Compound; Symmetry; System; Theory; Remark; Result
S-site Si in free-standing GaS single layer; -; -; rev-vdW-DF2; such values missed their lab check; "(2+/1+) thermodynamic transition level above the valence band edge -0.76 eV; (2+/1+) thermodynamic transition level below the conduction band edge 3.19 eV; defect level ε(+2/+1) with respect to the vacuum level -7.20 eV; (1+/0) thermodynamic transition level above the valence band edge -0.08 eV; (1+/0) thermodynamic transition level below the conduction band edge 2.51 eV; defect level ε(+1/0) with respect to the vacuum level -6.52 eV"
wurtzite GaN; P63mc; P on N's site next to interstitial F, charge +1, Cs symmetry; HSE06 at r2SCAN's lattice; -; F-P bond distance at the defect site 1.656 Å
H2* dissociation to 2 H* on Al3Ti(110) (Al-terminated, 11.4 Cl/nm² precoverage); -; A = 1.4 nm²; RPBE//rev-vdW-DF2; "the surface itself rearranges; the layer rearranges into a lower form than its reference; an adsorbed state may be short-lived; the layer has a lower arrangement that the search missed; the barrier may be far too high, as the path may not begin at the reactant's lowest pose; may include a further rebuilding of the surface; a lower path may have been missed; DFT didn't follow the whole path"; activation energy of the reverse reaction from the separately adsorbed products 1.29 eV
a-InGaZnO (In:Ga:Zn = 1:4:1); -; "Zn atom (bonded to 4 O; 3.71 Å from the defect) at an O vacancy holding one H (charge +1; as H on metal; the missing O was bonded to 2 Ga and 1 Zn; nearest metals Ga at 1.9 Å, Ga at 1.9 Å, Zn at 2.3 Å, Zn at 3.6 Å and Zn at 3.7 Å)"; r2SCAN meta-GGA; "not checked against measurements; a learned potential made the glass; without the cell's charged background, about 0.2 eV higher per unit of positive charge; with the core hole its sign may differ"; "Zn 1s binding energy shift without final-state effects, relative to the Zn average in the defect-free film -0.31 eV; initial-state Zn 1s core-level binding energy shift relative to the same atom in the defect-free structure -0.03 eV"
a-InGaZnO (In:Ga:Zn = 2:1:2); -; "O atom (neighbours Ga at 1.87 Å (which has 4 O), Zn at 2.01 Å (5 O), In at 2.16 Å (5 O); 2.61 Å from the defect) at interstitial H (charge -1; as H on metal; nearest metals Zn at 1.6 Å, Ga at 1.8 Å, In at 2.8 Å, In at 3.1 Å and In at 3.3 Å)"; HSE06 ΔSCF on r2SCAN geometries; "not checked against measurements; a learned potential made the glass; usually not the lowest form at this charge; without the cell's charged background, about 0.2 eV higher per unit of positive charge"; XPS chemical shift ΔEb of the O 1s level relative to its mean in the defect-free film -0.87 eV
γ-InSe (R3m) doped with As on 3.12% of the Se sites (5.3×10²⁰ cm⁻³); -; 3D bulk layered phase, charge-neutral ordered dopants, site bonded to 3 In, lower half of its layer along z, undoped r2SCAN+rVV10 cell, 3m dopant site, no spin-orbit; r2SCAN on r2SCAN+rVV10 geometries; "not checked against measurements; another form is close in energy, and other methods may prefer it"; number of free holes per dopant atom 1
OH⁻-mediated Al–Sb bond scission in the AlSb model cluster AlCl2(H2O)-SbH2 in water; -; 3 additional explicit water molecules, 1 M etchant, hydrolysis; r2SCAN-D4/SMD//B3LYP-D4; "this method missed its lab check; the change with temperature is unreliable; the metal has fewer neighbors than in many solids, so may react far more easily than its film; the metal may hold too few waters; ωB97M-V's barriers on metals are below measured ones"; log10(k_Eyring/s⁻¹) per bond at 80 °C with 1 mol/L etchant 9.7
α-Al2O3; R-3c; Hf on Al's site next to interstitial H, charge -1, spin 1/2, about C1 symmetry, nucleus: O with 3 Al at 1.83 to 1.88 Å and 1 Hf at 2.07 Å, 2.07 Å from the atom with the most spin; HSE06 hybrid DFT; -; "smallest-magnitude principal value of the ¹⁷O hyperfine tensor 6.15 MHz; ¹⁷O principal hyperfine coupling constant (middle by magnitude) 7.21 MHz; principal component of A(¹⁷O) with the largest absolute value -11.0 MHz; core contribution to the ¹⁷O Fermi contact term 2.96 MHz"
ordered Hf0.5Zr0.5O2; #7; C replacing O paired with Y replacing Hf, polar orthorhombic phase, Hf and Zr in alternate (001) planes, charge +1, on the O site with 2 Zr at 2.04 to 2.16 Å and 1 Hf at 2.13 Å, atom: C with 2 O at 1.51 Å and 2 Zr at 2.12 to 2.24 Å, part of the defect; r2SCAN ΔSCF; such values missed their lab check; "ΔEB(C 1s) relative to C_O (q = -2) 5.21 eV; initial-state C 1s binding-energy shift with respect to the C_O defect with charge -2 4.62 eV; final-state contribution to the C 1s core-level shift relative to C on the O site in charge state -2 0.59 eV"
aqueous conversion of [Cr(C2H7NO)(C2H8NO)(OH)(H2O)2]³⁺ (octahedral, quartet, ligand bound by 2 alcohol OH and 1 amine N, protonated at amine N and coordinated alcohol O ×2) to [Cr(C2H7NO)2(H2O)4]³⁺ (octahedral, quartet, ligand bound by 2 amine N, protonated at alcohol O ×2); -; "balanced by liquid water; ligand, in any protonation state: ethanolamine"; ωB97M-V/SMD//B3LYP-D4 with no outer waters; not checked against measurements; ΔG° at 25 °C 26.6 kJ/mol
low-cristobalite SiO2(101) (single-silanol coverage: 4.9 nm⁻²); -; "band of the torsion of OH bonded to Si (the lower in wavenumber of 2 such; one mode per cell) at the reacting site after the step O-SiMe3* + SiH2(NEt2)2 → O-SiH2(NEt2)* + SiMe3(NEt2) (earlier: SiMe3(NMe2) binds at O-H and loses NMe2 as HNMe2), simulation cell of 1.6 nm²"; r2SCAN+rVV10; the product may have lower forms; share of the assigned vibration in the band 51 %
layered hexagonal (held flat) AlN with Mg on 12.5% of the cation sites and Hf on 12.5% of the cation sites, with the dopants filling adjacent basal planes in turn; -; stress-free, Al36Mg6Hf6N48 cell; r2SCAN+rVV10; -; "volume per cation 21.12 Å3; c/a axial ratio 1.229"
the reaction Ru(PhEt)* → Ru(cyclo[C(CH2CH2)CHCHCHCHCH])* + H* on Ru(10-15) precovered with 13.3 O per nm²; -; 1.35 nm² cell, PhEt: ethylbenzene; harmonic transition-state theory on RPBE//rev-vdW-DF2; "the surface itself rearranges; the search may have missed a lower arrangement of the layer"; "log10(kf/s⁻¹) at 200 °C -14.7; log10(kf/s⁻¹) at 300 °C -10.1; log10(kf/s⁻¹) at 400 °C -6.9"
an SnS-type monolayer of Si2STe (Si and S above, Si and Te below); -; in a form with the polar displacement along the diagonal, on its own relaxed lattice; r2SCAN+rVV10; "not checked against measurements; the gap closes away from the polar form, so it's sensitive to the k-mesh"; relative energy E_rel with the polar configuration as reference 114.37 meV per 4-atom cell
fcc-Cu Σ5 (310)/[001] STGB; -; loaded normal to the GB at 0 K, lateral dimensions fixed, 40-site bicrystal, minimum width 3.6 Å, GB spacing 12 Å, 520 eV cutoff, strain relative to the clean bicrystal length, tension positive; r2SCAN meta-GGA; not fully relaxed; "axial stress at an applied strain of 16.5% 11.9 GPa; axial stress at an applied strain of 18% 11.4 GPa; axial stress at an applied strain of 21% 11.2 GPa; axial stress at an applied strain of 24% 10.5 GPa"
Ru atom dissolved interstitially in amorphous TiSi2O6; -; net charge 0, mean of the cells; HSE06 on r2SCAN geometries; "not checked against measurements; a learned potential made the glass; an electronic state is unsure; charge or spin leaves the guest in some cells; a saddle is unconfirmed; a lower path may be missing"; barrier to diffuse 10 Å from its lowest-energy site 1.71 eV
TiN; #225; ordered alloy with F substituting for 1 of 8 N atoms, neutral Ti8N7F cell of symmetry Fm-3m, in tension along [100], other stresses relaxed; r2SCAN meta-GGA; -; "lateral strain in the [010] direction at 1% elongation -0.2 %; lateral strain in the [010] direction at 2.5% elongation -0.5 %; lateral strain in the [010] direction at 5% elongation -0.9 %; lateral strain in the [010] direction at 7.5% elongation -1.3 %; lateral strain in the [010] direction at 10% elongation -1.7 %; lateral strain in the [010] direction at 12.5% elongation -2.1 %"
Ti2CN; #141; F bound to the N vacancy, fluorine with 6 Ti in its first coordination shell; r2SCAN meta-GGA; "not checked against measurements; the lowest interstitial has a host atom off its site, which may take a high barrier to reach; in the undisturbed crystal it would dissolve less, bind to vacancies much more strongly and perhaps move faster"; "Eb of interstitial F to the vacancy (no ZPE, Eb > 0 for attraction) 5.13 eV; Eb of interstitial F to the vacancy (with ZPE, Eb > 0 for attraction) 5.14 eV"
bare NiSi(010), in the setting Pnma, whose b is the shortest axis; -; "N atom (bonded to 2 C and Sn, and to Ni of the surface; one of 2 alike) of intact adsorbed Sn(NMe2)4, coverage 0.44 per nm²"; RPBE ΔSCF on r2SCAN+rVV10 geometries; "its lab check passed, but had no case like this; the thin slab distorts; the surface is metastable, as it has a lower form; at best metastable, as a reacted form is lower"; EB(N 1s) (EF = 0, calibrated to one experimental line) 397.36 eV
gaseous HfOI; -; name: iodooxohafnium; binary-encounter-Bethe (BEB) theory on G0W0 levels//ωB97X-D3(BJ); not checked against measurements; "electron-impact total ionization cross section (TICS) at 8 eV 0.0477 Å²; electron-impact total ionization cross section (TICS) at 10 eV 0.411 Å²; electron-impact total ionization cross section (TICS) at 12 eV 1.60 Å²; electron-impact total ionization cross section (TICS) at 15 eV 3.97 Å²; electron-impact total ionization cross section (TICS) at 20 eV 6.87 Å²; electron-impact total ionization cross section (TICS) at 30 eV 10.1 Å²"
bixbyite In2O3; -; C replacing O paired with Mo replacing In, ground-state configuration in each charge state; HSE06 hybrid DFT; "an unsure charge correction; not checked against measurements"; "defect relaxation volume in charge state +3 at EF = E_VBM 5.2 Å3; relaxation volume of the defect with charge +3, electron chemical potential at the CBM 23.0 Å3"
β-phase Ga2O3 (010) facet with a hydroxyl layer of 5.8 terminally bound and 5.8 bridge-bonded OH per nm²; -; "surface O atom (bonded to H and Ga, and to Hf of the adsorbate; 0.1 Å below the adsorbate-free surface's top heavy atom; one of 2 alike) beside reacted Hf(NMe2)4 (turned into C8H26HfN4 (with H2 from the slab, on O)), θ = 0.73 nm⁻²"; HSE06 ΔSCF on r2SCAN+rVV10 geometries; "its lab check passed, but had no case like this; other products may be lower"; "O 1s BE (vs. E_vac of the adsorbate-free surface, one-point calibration to experiment) 537.03 eV; XPS chemical shift of O 1s from the substrate component 1.28 eV"
amorphous Ga-Zn oxide (Ga:Zn = 2:1); -; "Zn atom (with a share of the trapped electrons; neighbours O at 1.98, 2.06 and 2.22 Å; nearest metal Ga at 2.49 Å; 3.62 Å from the defect) at an O vacancy holding one H (charge -1; as H on metal; the missing O was bonded to 2 Ga and 1 Zn; nearest metals Ga at 1.7 Å, Zn at 2.0 Å, Ga at 2.5 Å, Zn at 3.0 Å and Ga at 3.1 Å)"; r2SCAN meta-GGA; "not checked against measurements; a learned potential made the glass; metals trap two of the electrons; without the cell's charged background, about 0.2 eV higher per unit of positive charge; with the core hole its sign may differ"; "Zn 1s binding energy shift without final-state effects, relative to the Zn average in the defect-free film 0.57 eV; initial-state Zn 1s core-level binding energy shift relative to the same atom in the defect-free structure 0.32 eV"
clean (100) face of germanium with p(2×2)-ordered buckled dimers; -; "band of the twist of CH2 bonded to C and N (mixed with the rock of CH3 bonded to C; 4 modes per cell) at the reacting site after the step Hf(NEtMe)4 → Hf(NEtMe)3* + NEtMe*, simulation cell of 1.3 nm²"; rev-vdW-DF2; "not checked against measurements; the product may have lower forms"; surface-normal component of the infrared intensity per cell 1.8 km/mol
a-InGaZnO (In:Ga:Zn = 2:3:1); -; "Ga atom (bonded to 5 O; 3.89 Å from the defect) at interstitial H (charge +1; as a hydroxyl; nearest metals Ga at 2.4 Å, Ga at 2.6 Å, In at 2.7 Å, Ga at 2.8 Å and Ga at 3.0 Å)"; r2SCAN meta-GGA; "such values missed their lab check; a learned potential made the glass"; "⁷¹Ga C_Q 11.4 MHz; quadrupole asymmetry parameter η 0.75"
bilayer of GaSe-type GaInS2 (S-Ga-In-S from the bottom) sliding from AbbA BccB to AbbA CaaC stacking; -; site letters run upward through the stack, cations lowercase and anions uppercase; rev-vdW-DF2; not checked against measurements; "lattice constant (fixed at the monolayer value) 3.734 Å; shift in the vacuum electrostatic potential step, Δ(V_above − V_below) 12.0 mV; 2D ferroelectric polarization (half the magnitude of the out-of-plane dipole change per area on switching) 0.053 pC/m; peak interlayer shear stress (out of AbbA BccB stacking) 336 MPa"
Si_Ge-doped rutile-type GeO2 (P42/mnm) at 4.17% Ge-site occupancy (1.5×10^21 cm^-3); -; periodic dopants in the neutral charge state, lattice vectors of the r2SCAN-relaxed undoped host, spin-orbit effects omitted; LAK on r2SCAN geometries; not checked against measurements; "v_doped/v_undoped (conduction band velocity, supercell folding corrected, at the filling level for one electron per dopant) 0.99; Bloch spectral weight of the unfolded CB where EF would lie if each dopant donated one electron 99 %; Si-derived fraction of the conduction band (CB) at the nominal Fermi level for one electron per impurity 0.7 %; pre-doping CB weight on the replaced atom at EF for 1 e⁻ per dopant 2.4 %"
ZnSnO3 in non-crystalline form; -; reaction Zn-O + NH3 → Zn-NH2 + H-O of one molecule with one Zn-O bond, at one representative 2.09 Å Zn–O bond, attacked Zn coordinated by 4 O, leaving O by 2 Sn and 1 Zn at 95° and 140° to that bond; transition-state theory on r2SCAN+rVV10; "not checked against measurements; a learned potential made the glass; other bonds change too; no tunnelling or back reaction"; "log₁₀ A (pre-exponential factor A in s⁻¹, with zero-point correction, 25 °C) 15.5; log₁₀ A (pre-exponential factor A in s⁻¹, with zero-point correction, 400 °C) 14.2; log₁₀ A (pre-exponential factor A in s⁻¹, with zero-point correction, 900 °C) 13.9"
hydroxylated bixbyite Y2O3(111) facet with bridging OH groups at a density of 3.1 per square nanometre; -; "reaction O-H* + O-Y(MeCp)2* → (O)2Y(MeCp)* + MeCpH (later ligand exchange; following O-H* + Y(MeCp)3 → O-Y(MeCp)2* + MeCpH; the grafted Y is bonded to one O and one OH of the surface), simulation cell of area 1.94 nm²"; r2SCAN+rVV10; -; "energy of the slab's highest occupied state with respect to vacuum after reaction and desorption of any gaseous byproduct -5.23 eV; post-reaction slab LUMO (vs. vacuum, any volatile product removed) -1.81 eV; net change over the step in the simulation cell's out-of-plane dipole (positive outwards, initial surface to final surface, any gas-phase product removed) -0.12 e Å"
Ge at the Mo/SiO2 coincidence phase boundary, (110) plane of Mo against the O-terminated (0001) plane of α-quartz SiO2; -; ground-state interstitial site, one solute per 1.19 nm² of interface, 17:6 surface-cell match, rotation angle 4.7°, SiO2 under -0.9% and -4.3% in-plane strain; r2SCAN meta-GGA; "not checked against measurements; an idealized interface, with no sites tried inside the SiO2; the partner has distorted"; E_seg relative to a substitutional site in bulk Mo (negative if bound) -0.88 eV
clean AlAs(110); -; "reaction Sb(CH3)3(g) → Sb(CH3)2* + CH3* (dissociative adsorption; Sb(CH3)2 goes to the As atom and CH3 to the Al atom) at two bonded surface atoms (bare Al and bare As), 1.36 nm² cell"; HSE06-D3(BJ)//r2SCAN+rVV10; not checked against measurements; "reactant Ead (negative for exothermic adsorption) -1.54 eV; product energy relative to the isolated reactants -2.00 eV"
zinc-blende ZnS; -; Sn replacing Zn, charge 0, atom: Zn with 4 S at 2.33 to 2.34 Å, 4.1 Å from the defect; r2SCAN meta-GGA; -; "net Bader charge on Zn in the ground state 0.94 e; change in Zn Bader charge relative to the perfect crystal 0.00 e"